Computed values

HfGe5N8 (I-4, no. 82) was studied in r2SCAN, where its one-third of the trace of the high-frequency dielectric tensor equals 5.672 and its long-wavelength index of refraction (isotropic average) equals 2.382.